Simulation summary

carbon at the Σ11 (332)[1-10] symmetric tilt boundary of body-centered cubic Mo, Mo-site substitution at the site of greatest compression, GB area per solute 0.93 nm² by DFT-r2SCAN (remark: this method missed its lab check; the solute relaxes over 1 Å off that site) → impurity segregation energy, bulk Mo interstitial site as zero (negative = exothermic segregation) -0.15 eV
C at the coincidence interface of Mo(110) with N-terminated WC-type TaN(0001), most stable interstitial site, one solute atom per 1.05 nm², matched at 15:14 surface cells, rotated by 0.4°, TaN strained by 1.4% and -0.7% by DFT-r2SCAN (remark: not checked against measurements; an idealized interface, with no sites tried inside the TaN) → impurity segregation energy, bulk Mo interstitial site as zero (negative = exothermic segregation) -2.09 eV
C at the coincidence interface of Mo(110) with Ti-terminated TiN(111), one solute atom per 0.98 nm², matched at 14:13 surface cells, rotated by 0.8°, TiN strained by 0.2% and -2.7% by DFT-PBEsol (remark: not checked against measurements; an idealized interface, with no sites tried inside the TiN) → ΔE_seg for the lowest-energy segregation site, bulk Mo interstitial reference (negative = attractive) -2.19 eV
N at the coincidence interface of Mo(110) with Ti(0001), most stable interstitial site, one solute atom per 1.05 nm², matched at 15:14 surface cells, rotated by 0.4°, Ti strained by 1.4% and -0.6% by DFT-r2SCAN (remark: not checked against measurements; an idealized interface, with no sites tried inside the Ti; the partner has distorted) → impurity segregation energy, bulk Mo interstitial site as zero (negative = exothermic segregation) -3.91 eV
solute N at the Mo(110)/bcc-Ta(110) CSL heterointerface, 0.63 nm² of interface per solute atom, supercell with 9:8 surface cells, rotation angle 19.5°, in-plane strains in Ta of 1.1% and 1.1% by DFT-PBEsol (remark: not checked against measurements; an idealized interface, with no sites tried inside the Ta; an atom of the conductor has entered the other material) → ΔE_seg for the lowest-energy segregation site, bulk Mo interstitial reference (negative = attractive) -1.89 eV
boron at the coincidence-lattice interface of molybdenum (110) with the oxygen-terminated (0001) face of α-quartz SiO₂, most favourable interstitial site, a single solute atom per 1.19 nm², 17:6 in-plane cell ratio, misoriented by 4.7°, SiO₂ strained -0.9%/-4.3% by DFT-r2SCAN (remark: not checked against measurements; an idealized interface, with no sites tried inside the SiO2; the partner has distorted) → impurity segregation energy, bulk Mo interstitial site as zero (negative = exothermic segregation) -1.91 eV
interfacial H in the Mo(110)/Al₂O₃(0001) coincidence interface (alpha polymorph of Al₂O₃, Al-terminated), 1 solute per 0.77 nm², 11:4 surface unit cell match, twist angle 7.1°, Al₂O₃ strain 2.4% and -3.9% by RPBE (remark: not checked against measurements; an idealized interface, with no sites tried inside the Al2O3; the cell's two interfaces act on each other across the thin layer) → ΔE_seg for the lowest-energy segregation site, bulk Mo interstitial reference (negative = attractive) -1.14 eV
N at the Mo(110)/β-Si₃N₄(0001) coincidence interface, 1 solute per 1.05 nm², 15:2 surface unit cell match, twist angle 19.5°, Si₃N₄ strain 3.6% and 1.5% by DFT-r2SCAN (remark: not checked against measurements; an idealized interface, with no sites tried inside the Si3N4) → ΔE_seg for the lowest-energy segregation site, bulk Mo interstitial reference (negative = attractive) -2.03 eV
H segregated to the coincidence interface between Mo(110) and Si-terminated 3C-SiC(111), most favourable interstitial site, a single solute atom per 0.84 nm², 6:5 in-plane cell ratio, misoriented by 19.5°, SiC strained 2.3%/0.2% by DFT-r2SCAN (remark: not checked against measurements; an idealized interface, with no sites tried inside the SiC) → impurity segregation energy, bulk Mo interstitial site as zero (negative = exothermic segregation) -0.75 eV